DFT results

Calculations on monoclinic ZrTiN [C2/m, monoclinic] with r²SCAN yield an elastic constant (C15) of 44.1 GPa.
With r²SCAN, we obtain for tetragonal MoNi$_{4}$Pt$_{3}$ [I4/mmm, tetragonal] a field gradient's asymmetry (Ni) of 0.36.
Calculations on monoclinic GeSi$_{2}$O$_{6}$ [C2/c, monoclinic] (at 600 K) with r²SCAN yield a lattice thermal conductivity within one 100 nm grain (a) of 3.5 W/(m K), a lattice thermal conductivity within one 100 nm grain (b) of 2.1 W/(m K) and a lattice thermal conductivity within one 100 nm grain (c) of 3.5 W/(m K).
Calculations on hole transport in monoclinic ordered GeTe$_{0.8}$Se$_{0.2}$ [C2/m, monoclinic] with HSE06 + SOC yield a Seebeck coefficient at 900 K (doping 1e+18 per cm³) of 111 μV/K.